Computed values

crystal; symmetry; case; theory; remark; result
Al-terminated L12 Al3Sc(100) with one adsorbed C atom per cell; -; cell cross-section parallel to the surface: 134 Å²; r²SCAN + Boltzmann transport; this method missed its lab check on pure metals; "diffuseness 1 - p of electron scattering (share of drift momentum lost, 0 if specular) 0.555; added resistivity times thickness per surface of a thick film 14.88 μΩ cm nm; diffuse-scattering cross-section per defect 71.7 Å²; rise in resistivity times thickness over the clean surface's, scaled to one defect per nm² 19.23 μΩ cm nm"
α-cristobalite SiO2(101) with 4.9 single silanols per nm²; -; etch step (*O)3SiF + FNO(g) → (*O)2SiF2 + *ONO (FNO breaking the Si-O back bond), 1.63 nm² cell; HSE06-D3(BJ)//r²SCAN+rVV10; not checked against measurements; "adsorption energy before reaction (negative if bound) -0.41 eV; reaction energy (from the separated reactants to the product) 0.39 eV"
Ni(acac)2* → Ni(CH₃C(O)CHC(CH₂)O)(acac)* + H* on Ni(111); -; acac: acetylacetonate; optB88-vdW//rev-vdW-DF2; the same calculation in rev-vdW-DF2 missed its lab check; "activation barrier from the adsorbed reactant 0.49 eV; energy of the transition state relative to the gas-phase reactant -1.69 eV"
single V atom on freestanding h-BN monolayer with a 21.8° tilt grain boundary of pentagon-heptagon (5-7) pairs containing B-B bonds; -; transition state for permeation through the layer; r²SCAN+rVV10; -; deformation energy of the sheet 5.47 eV
pristine W(110); -; inhibitor layer of acetone (bound by acetone → C3H5O* + ½ H2), 1.48 nm² supercell, coverage of 0.7 molecules/nm²; r²SCAN+rVV10; -; "fraction of the surface covered by the molecules' van der Waals spheres 0.17; diameter of the widest opening 9.3 Å; mean height of the molecules' top atoms above the surface 4.1 Å"
bulk LaF₃ crystal; P-3c1; etch reaction LaF3(s) + CH3COOH(g) → LaF2(CH3COO)(g) + HF(g); ωB97M-V//r²SCAN+rVV10; only r2SCAN+rVV10 has a lab check's verdict; overall reaction energy per atom removed 4.47 eV
W(OH)F₄* → WF₄* + OH* on Si-terminated tetragonal WSi₂(112); -; -; rev-vdW-DF2; this method puts whole depositions too far uphill; reaction energy (each species adsorbed separately) -0.20 eV
diamond cubic elemental silicon; -; point defect Crᵢ, ground-state structure at each charge state q; hybrid DFT (HSE06); -; isotropic principal value of the elastic dipole (positive if it expands the crystal) (charge +1, Fermi level at the valence band top) 5.4 eV
hydrogen diffusing through bulk rhodium; -; -; DFT (PBEsol); the same calculation in r2SCAN missed its lab check; migration barrier of the interstitial H 0.49 eV
bare Cu(111) vs. a-SiO₂ (4.1 OH/nm²); -; "initial uptake of tetraisopropoxohafnium after the inhibitor aniline (100 Pa; a full layer wherever it stays), P_prec = 10 Pa"; transition-state theory on rev-vdW-DF2//r²SCAN+rVV10 (no better than guessing on published processes); "this method missed its lab check on sticking probabilities; first steps on ideal surfaces, not a film's selectivity; one patch of a glass that a learned potential made; the limits are for a further step that takes 1 s or no time; the slab has a lower form; this approach missed its lab check on selectivity; uptake on Cu(111) is rough"; "lower limit of log10 of the uptake rate on Cu(111) over that on SiO2 (150 °C) -2.8; lower limit of log10 of the uptake rate on Cu(111) over that on SiO2 (250 °C) -3.8; lower limit of log10 of the uptake rate on Cu(111) over that on SiO2 (350 °C) -4.3; upper limit of log10 of the uptake rate on Cu(111) over that on SiO2 (150 °C) 0.0; upper limit of log10 of the uptake rate on Cu(111) over that on SiO2 (250 °C) -0.7; upper limit of log10 of the uptake rate on Cu(111) over that on SiO2 (350 °C) -1.6"
bare Pd(111) surface; -; "C atom (in C3H9Si; bonded to 3 H and Si; one of 3 alike) of the adsorbed product of the step SiMe3(NMe2) → SiMe3* + NMe2*, θ = 0.95 nm⁻²"; r²SCAN ΔSCF on r²SCAN+rVV10 geometries; "not checked against measurements; the product may have lower forms"; "core-level C 1s binding-energy shift (relative to C bonded to 3 H and Si in gaseous SiMe3(NMe2), after adding the adsorbate-free surface's work function) -1.04 eV; initial-state part of the C 1s shift (relative to C bonded to 3 H and Si in gaseous SiMe3(NMe2), after adding the adsorbate-free surface's work function) 1.17 eV; final-state (screening) part of the C 1s shift (relative to C bonded to 3 H and Si in gaseous SiMe3(NMe2), after adding the adsorbate-free surface's work function) -2.21 eV"
amorphous InGaZnO4 (cooled at 270 K/ps); -; "Ga atom (with a share of the trapped electrons; neighbours O at 1.91, 1.92 and 1.95 Å; nearest metal Ga at 2.54 Å; 4.11 Å from the defect) at an O vacancy holding one H (charge -1; as H on metal; the missing O was bonded to 1 In, 1 Ga and 2 Zn; nearest metals Ga at 1.9 Å, In at 2.2 Å, Zn at 2.2 Å, Zn at 2.7 Å and Zn at 3.6 Å)"; DFT (r2SCAN); "a learned potential made the glass; it may ionize in a larger cell; metals trap two of the electrons, and in HSE06 such forms are almost never as stable as charge +1"; gain of s electrons in the atom's sphere (relative to the same atom without the defect) 0.12
vapor-phase conversion of Nb(CH₃)₃Cl₂ and SiH₂Cl₂ into Nb(CH₃)₂Cl₃ and SiH₂ClCH₃ by exchange of ligands; -; -; PW6B95-D3(BJ)//ωB97X-D3(BJ); not checked against measurements; activation enthalpy at 298 K (from separated reactants, singlet path) 128.3 kJ/mol
an isolated pair of neutral Rb and Bi atoms; -; lowest electronic state found, positive if the Bi end is positive; scalar-relativistic r²SCAN; -; "dipole moment (1.4 Å apart) -6.35 D; dipole moment (1.5 Å apart) -6.47 D; dipole moment (1.6 Å apart) -6.53 D; dipole moment (1.8 Å apart) -6.60 D; dipole moment (2 Å apart) -6.75 D; dipole moment (2.2 Å apart) -7.05 D"
polar orthorhombic (Pca21) Hf0.5Zr0.5O2 with Ba on 3.12% of the cation sites and compensating vacancies on 1.56% of the O sites; -; (001) film at -1% biaxial strain, one quasi-random Zr16Hf15BaO63 cell; r²SCAN+rVV10; -; "volume per cation site 33.37 Å³; mean polar displacement of the anions from their fluorite sites 0.299 Å; mean in-plane stress (positive if tensile) -4.5 GPa"
free-standing (110)-cut membrane of rutile-structured SnO₂ (P42/mnm) comprising 4 cationic layers; -; relaxed in-plane lattice parameters, as-cut surface areas, clean surfaces; r²SCAN+rVV10; "the same calculation in HSE06 missed its lab check; the k-mesh can miss a band edge"; ionisation energy (from the bulk band edge, mean of both faces) 8.39 eV
SiMe3(NMe2) adsorbed on amorphous HfO2 with 6.7 OH per nm²; -; coverage 0.84 × 10¹⁴ cm⁻², molecular state; r²SCAN+rVV10; one small patch, and a learned potential made the glass; "shortest bond from adsorbate N to surface Hf 2.67 Å; largest change in Si-N bond length on adsorption 0.071 Å; largest change in C-N bond length on adsorption 0.028 Å; largest change in Si-C bond length on adsorption -0.012 Å"
Hf₂Ni₂Sn; P4/mbm; -; DFT (r2SCAN); "not checked against measurements; the phonons aren't converged; the lattice has imaginary phonons at 295 K in one or more functionals"; "product ρλ of resistivity and mean free path (constant mean free path, along a) 39.1 ×10⁻¹⁶ Ω m²; product ρλ of resistivity and mean free path (constant mean free path, along c) 8.01 ×10⁻¹⁶ Ω m²; product ρλ of resistivity and mean free path (constant mean free path, averaged over directions) 17.0 ×10⁻¹⁶ Ω m²"
[Sr(H₃SiO₄)(H₂O)₆]+ (solvent: water); -; "distorted dodecahedral, singlet, ligand bound by 1 O and 1 OH, protonated at O ×2 and coordinated O; ligand, in any protonation state: silicate"; B3LYP-D4/C-PCM with no outer waters; -; "O-H bond length of the most positive H 0.970 Å; zero-point energy 487.8 kJ/mol; coordination number of Sr 8"
gas-phase addition Ta((CH3)3CN)(N(CH3)2)3 + BH3 → TaH(BH2NC(CH3)3)(N(CH3)2)3; -; -; transition-state theory with Eckart tunneling on ωB97M-V//ωB97X-D3(BJ); "not checked against measurements; in ωB97M-V at 300 °C it's limited by collisions, so only an upper bound; part of the path wasn't followed, so the barrier may be higher; overstated, as the saddle lies below the reactants; may be far slower at low pressure; the pair may be trapped as a complex"; "log10 of the rate constant in cm³ molecule⁻¹ s⁻¹ (100 °C, high-pressure limit) -9.2; log10 of the rate constant in cm³ molecule⁻¹ s⁻¹ (200 °C, high-pressure limit) -9.2; log10 of the rate constant in cm³ molecule⁻¹ s⁻¹ (300 °C, high-pressure limit) -9.1; log10 of the rate constant in cm³ molecule⁻¹ s⁻¹ (400 °C, high-pressure limit) -9.1"
gaseous AlCl(OMe)⁻; -; anion of: chloro(methoxo)aluminium; ωB97M-V//ωB97X-D3(BJ); -; ground-state spin multiplicity 1
Lu₃Ru; Pnma; r2SCAN-optimized geometry with lattice parameters c < a < b; DFT (r2SCAN); -; mean Fermi velocity 2.82 ×10⁵ m/s
Ruddlesden-Popper Ba2HfO4; -; (001) film at 0% biaxial strain, space group I4/mmm, the ideal Ruddlesden-Popper cell's axes a ≤ b; DFT (LDA); not checked against measurements; "lattice constant a 4.115 Å; lattice constant b 4.115 Å; lattice constant c 13.222 Å; volume per formula unit 111.95 Å³; mean bond angle at the anions that join octahedra 180.0 degrees"
atomic H adsorbed on Ru(0001) precovered with 2.0 CN per nm²; -; 1.02 nm² cell; optB88-vdW//rev-vdW-DF2; the same calculation in rev-vdW-DF2 missed its lab check on clean surfaces; "formation energy (against H2(g)) -0.53 eV; change in adsorption energy from the clean surface (positive if weaker) 0.03 eV"